[PBE] HfZr5Ir3 (Fmmm), compare: mixture: PBE-optimized volume = 20.35 A^3/atom, GGA-PBE formation energy E_form = -0.678 eV per atom
[r²SCAN+D4] SbBrCl2F6 (P-1): V/N = 18.8 A^3/atom
[PBE] GdPt2Sn (P63/mmc): formation energy from the elements = -0.97 eV per atom
[PBE] V6GaSn (Pmna): mass density = 7.07 g cm⁻³, ΔE vs. competing phases = 9 meV per atom, atomisation energy per atom = 4.88 eV per atom, density of states at the Fermi level = 1.62 per eV per atom
[r2SCAN] Th2RhAuSn2 (P63mc): formation energy from the elements = -0.85 eV per atom
[PBE0] Li4Pd5O12 (C2/c): formation energy from the elements = -0.90 eV per atom
[PBE] CaVF5 (C2/c): V/N = 15.0 A^3/atom
[RPBE] Cs2Li4Mo3O12 (P1), compare: elements: V_RPBE = 20.86 A^3/atom, RPBE formation energy = -2.108 eV per atom